{"compound": "amorphous Hf57Ta43 oxide", "method": "r²SCAN+rVV10", "remark": "a learned potential made the glass", "Cahill-Pohl minimum thermal conductivity at 300 K [W/(m K)]": 0.82, "Cahill-Pohl minimum thermal conductivity at high temperature [W/(m K)]": 0.89, "longitudinal speed of sound [km/s]": 4.27, "transverse speed of sound [km/s]": 2.33}
{"compound": "a-Sn–Zn–In–O (26.7 at.% Sn, 5 at.% Zn, 3.9 at.% In and 64.3 at.% O)", "method": "r²SCAN+rVV10", "remark": "a learned potential made the glass", "Cahill-Pohl minimum thermal conductivity at 300 K [W/(m K)]": 0.97, "Cahill-Pohl minimum thermal conductivity at high temperature [W/(m K)]": 1.1, "longitudinal speed of sound [km/s]": 5.28, "transverse speed of sound [km/s]": 2.70}
{"compound": "amorphous Sb29Ge28Si6S37", "method": "r²SCAN+rVV10", "remark": "a learned potential made the glass; its conductivities tend to be high", "Cahill-Pohl minimum thermal conductivity at 300 K [W/(m K)]": 0.39, "Cahill-Pohl minimum thermal conductivity at high temperature [W/(m K)]": 0.40, "longitudinal speed of sound [km/s]": 3.01, "transverse speed of sound [km/s]": 1.69}
{"compound": "a-Hf–Al–O (19.2 at.% Hf, 17 at.% Al and 63.8 at.% O)", "method": "r²SCAN+rVV10", "remark": "a learned potential made the glass", "Cahill-Pohl minimum thermal conductivity at 300 K [W/(m K)]": 1.1, "Cahill-Pohl minimum thermal conductivity at high temperature [W/(m K)]": 1.2, "longitudinal speed of sound [km/s]": 5.56, "transverse speed of sound [km/s]": 2.88}
{"compound": "a-As2Te3", "method": "r²SCAN+rVV10", "remark": "a learned potential made the glass; its conductivities tend to be high", "Cahill-Pohl minimum thermal conductivity at 300 K [W/(m K)]": 0.25, "Cahill-Pohl minimum thermal conductivity at high temperature [W/(m K)]": 0.25, "longitudinal speed of sound [km/s]": 2.23, "transverse speed of sound [km/s]": 1.19}
{"compound": "a-Si–La–Al–O (21.4 at.% Si, 9.3 at.% La, 5 at.% Al and 64.3 at.% O)", "method": "r²SCAN+rVV10", "remark": "a learned potential made the glass", "Cahill-Pohl minimum thermal conductivity at 300 K [W/(m K)]": 0.93, "Cahill-Pohl minimum thermal conductivity at high temperature [W/(m K)]": 1.0, "longitudinal speed of sound [km/s]": 5.07, "transverse speed of sound [km/s]": 2.85}
{"compound": "amorphous Ge22In17Te61", "method": "r²SCAN+rVV10", "remark": "a learned potential made the glass; its conductivities tend to be high", "Cahill-Pohl minimum thermal conductivity at 300 K [W/(m K)]": 0.27, "Cahill-Pohl minimum thermal conductivity at high temperature [W/(m K)]": 0.27, "longitudinal speed of sound [km/s]": 2.44, "transverse speed of sound [km/s]": 1.32}
{"compound": "a-GeSbTeSe (atomic ratio Ge:Sb:Te:Se = 38:6:29:27)", "method": "r²SCAN+rVV10", "remark": "a learned potential made the glass; its conductivities tend to be high", "Cahill-Pohl minimum thermal conductivity at 300 K [W/(m K)]": 0.30, "Cahill-Pohl minimum thermal conductivity at high temperature [W/(m K)]": 0.31, "longitudinal speed of sound [km/s]": 2.53, "transverse speed of sound [km/s]": 1.41}
{"compound": "a-Ta–Zr–O (17.6 at.% Ta, 12.8 at.% Zr and 69.6 at.% O)", "method": "r²SCAN+rVV10", "remark": "a learned potential made the glass", "Cahill-Pohl minimum thermal conductivity at 300 K [W/(m K)]": 0.88, "Cahill-Pohl minimum thermal conductivity at high temperature [W/(m K)]": 0.96, "longitudinal speed of sound [km/s]": 4.59, "transverse speed of sound [km/s]": 2.47}
{"compound": "a-Hf–Al–O–N (34.2 at.% Hf, 4.2 at.% Al, 35.1 at.% O and 26.5 at.% N)", "method": "r²SCAN+rVV10", "remark": "a learned potential made the glass", "Cahill-Pohl minimum thermal conductivity at 300 K [W/(m K)]": 0.95, "Cahill-Pohl minimum thermal conductivity at high temperature [W/(m K)]": 1.1, "longitudinal speed of sound [km/s]": 5.03, "transverse speed of sound [km/s]": 2.66}
{"compound": "an amorphous solid of 70.1% TeO2, 24.9% WO3, 5.0% ZrO2 by moles", "method": "r²SCAN+rVV10", "remark": "a learned potential made the glass", "Cahill-Pohl minimum thermal conductivity at 300 K [W/(m K)]": 0.59, "Cahill-Pohl minimum thermal conductivity at high temperature [W/(m K)]": 0.61, "longitudinal speed of sound [km/s]": 3.17, "transverse speed of sound [km/s]": 1.77}
{"compound": "a-In–Zn–Ge–O (14.6 at.% In, 14.6 at.% Zn, 11.4 at.% Ge and 59.3 at.% O)", "method": "r²SCAN+rVV10", "remark": "a learned potential made the glass", "Cahill-Pohl minimum thermal conductivity at 300 K [W/(m K)]": 0.90, "Cahill-Pohl minimum thermal conductivity at high temperature [W/(m K)]": 1.0, "longitudinal speed of sound [km/s]": 4.83, "transverse speed of sound [km/s]": 2.44}
{"compound": "a-GeSiTeS (atomic ratio Ge:Si:Te:S = 44:13:13:30)", "method": "r²SCAN+rVV10", "remark": "a learned potential made the glass; its conductivities tend to be high", "Cahill-Pohl minimum thermal conductivity at 300 K [W/(m K)]": 0.45, "Cahill-Pohl minimum thermal conductivity at high temperature [W/(m K)]": 0.46, "longitudinal speed of sound [km/s]": 3.39, "transverse speed of sound [km/s]": 1.94}
{"compound": "amorphous As37S39Se24", "method": "r²SCAN+rVV10", "remark": "a learned potential made the glass; its conductivities tend to be high", "Cahill-Pohl minimum thermal conductivity at 300 K [W/(m K)]": 0.29, "Cahill-Pohl minimum thermal conductivity at high temperature [W/(m K)]": 0.30, "longitudinal speed of sound [km/s]": 2.37, "transverse speed of sound [km/s]": 1.26}
{"compound": "a-SiB3C16 (density 2.995 g/cm³)", "method": "r²SCAN+rVV10", "remark": "a learned potential made the glass", "Cahill-Pohl minimum thermal conductivity at 300 K [W/(m K)]": 1.9, "Cahill-Pohl minimum thermal conductivity at high temperature [W/(m K)]": 4.8, "longitudinal speed of sound [km/s]": 14.1, "transverse speed of sound [km/s]": 8.61}
{"compound": "amorphous As42S58", "method": "r²SCAN+rVV10", "remark": "a learned potential made the glass; its conductivities tend to be high", "Cahill-Pohl minimum thermal conductivity at 300 K [W/(m K)]": 0.32, "Cahill-Pohl minimum thermal conductivity at high temperature [W/(m K)]": 0.33, "longitudinal speed of sound [km/s]": 2.51, "transverse speed of sound [km/s]": 1.35}